Calculated properties

| formula | symmetry | case | functional | remark | result |
|---|---|---|---|---|---|
| Co2PtNiN | P4/mmm | at 10 GPa | M06-SX | - | highest spin moment of any atom 2.020 Bohr magnetons |
| cobalt oxide (CoO) | P6₃mc | - | r²SCAN | not the ground state | magnetic moment 1.50 μB/atom |
| barium strontium titanium oxide (BaSr₂Ti₃O₉) | P4/mmm | - | GGA-PBEsol | - | mean atomic volume 12.1 Å^3/atom |
| AlAsSiS | P3m1 | biaxial ε_∥ = +0.5%, (0001) plane | optB88-vdW | - | CBM effective mass 0.57 m_0 |
| Ti₃MoAl₂ intermetallic | P-3m1 | - | r²SCAN | - | unit cell dimension a 4.478 angstrom; c 5.512 angstrom; mass per unit volume 5.092 g/cm^3; ⟨d_NN⟩ 2.692 angstrom; distance from titanium to the closest atom in its first coordination shell 2.659 angstrom; longest Ti bond length in the first coordination shell 3.237 angstrom |
| cesium potassium silver oxide (Cs₂KAg₃O₆) | C2/m | fixed KRb₂Ag₃O₆ cell | GGA-PBEsol | - | CBM effective mass 0.67 m_0 |
| Fe₅MnPt₆ intermetallic | Immm | - | GGA-PBEsol | not the ground state | mean atomic volume 13.5 Å^3/atom |
| potassium barium cadmium sulfide (K₂BaCd₂S₄) | C2/m | - | HSE06 | - | mass per unit volume 3.427 g/cm^3; ⟨d_NN⟩ 2.755 angstrom; unit cell dimension a 17.03 angstrom; cell length b 4.289 angstrom; c 8.626 angstrom; lattice parameter β (conventional cell) 119.0 degrees |